Calculated properties

Q: What does DFT (r2SCAN) give for Bi3PdTa12O36 (space group P1) (remark: the magnetic order is undecided)?
A: The net magnetization is 0.06 μB/atom.